Formula & Space group & Case & Method & Remark & DOS within ~0.2 eV of E_F [states/eV per atom] \\
\hline
PdAlF6 & C2/m & on the lattice of PdInF6 & DFT-PBEsol & doubtful: the average over energy may be far from the value at the Fermi level itself, and can even change the other way & 0.668 \\